crystal, system, functional, remark, ⁷⁵As nuclear quadrupole coupling constant [MHz], net unpaired spin inside the atomic Voronoi polyhedron [electrons]
GaAs, "Pd(Ga) defect, charge 0, spin 3/2, about Td symmetry, nucleus: As with 3 Ga at 2.45 Å and 1 Pd at 2.46 Å, 2.46 Å from the atom with the most spin, mean of 4 alike", DD-PBE0 on HSE06 geometries, the ground state is unsure, 10.5, 0.265